Computed values

* tetragonal Ni₃Si (trinickel silicide) in No. 139: DFT (r2SCAN) volume 10.4 Å3/atom
* Pb3S2I2 in C2/m: r²SCAN+SOC volume 35.8 Å3/atom